First-principles data

HSEsol run on Rh₂SiP₂Te (space group P2₁, monoclinic) finished: formation energy per atom = -0.72 eV per atom
r2SCAN meta-GGA run on TiMn₂Si (space group Fm3̄m, cubic) finished: net magnetic moment μ = 0.50 μ_B/atom
r2SCAN+rVV10 run on Sn₁₇Hg₂ (space group Fd3̄m, cubic) finished: mean atomic volume = 35.6 Å³ per atom
r2SCAN meta-GGA run on Be₁₀TiSc (space group P6/mmm, hexagonal) finished: elastic shear modulus = 122 GPa, Young's modulus = 274 GPa
HSE06 with spin-orbit coupling run on PbTlF₃ (space group R3m, rhombohedral) finished: offset of the lowest direct bandgap above the fundamental bandgap (HSE06 hybrid functional with spin–orbit interaction) = 0.25 eV, E_g(HSE06) − E_g(HSE06+SOC) = 0.22 eV
Boltzmann equation in PET-MAD, on a structure that the potential relaxed and DFT didn't run on CuCdPt2O6 (space group Cmmm), temperature: 300 finished: isotropic average of the lattice thermal conductivity κ_l at 300 K from MLP-based BTE calculations = 28.79 W/mK, highest principal lattice thermal conductivity at 300 K from the Peierls–Boltzmann equation with a machine-learned force field = 43.34 W/mK, Boltzmann-transport lattice thermal conductivity κ_l along the poorest-conducting direction at 300 K from a machine-learned force field = 17.16 W/mK, ratio of largest to smallest principal lattice thermal conductivity at 300 K from the phonon Boltzmann equation with a machine-learnt potential = 2.53, mean phonon thermal conductivity κ_ph at 300 K for isotopically pure material (Boltzmann transport, machine-learned force field) = 29.60 W/mK, mean relative phonon linewidth at 300 K (BTE, machine-learning potential) = 0.69 %
r2SCAN+U run on V₅Nb₃O₂₀ (space group P1, triclinic) finished: mean atomic volume = 14.1 Å³ per atom
PBE0 run on NbGaSr₂O₆ (space group Fm3̄m, cubic) finished: mean atomic volume = 12.2 Å³ per atom
r2SCAN meta-GGA run on BaCaHg4 (space group P6/mmm), (11-24) surface finished: WF = 3.02 eV
optB86b-vdW run on Au₃BiBa₃F₃ (space group R3̄m, rhombohedral) finished: net magnetic moment μ = 0.00 μ_B/atom
r2SCAN meta-GGA run on BeSi3B21P3 (space group Pm) finished: bulk elastic modulus = 181 GPa
r2SCAN meta-GGA run on Al₂Mo (space group P6₂22, hexagonal) finished: photon-energy span of the hyperbolic band = 0.00 eV, C* value in CIELAB colour space = 23, CIE 1976 lightness (L*) = 68, CIELAB a* = 23, b* component in CIE L*a*b* color space = 3, minimum principal-axis plasma energy ħω_p,min = 2.41 eV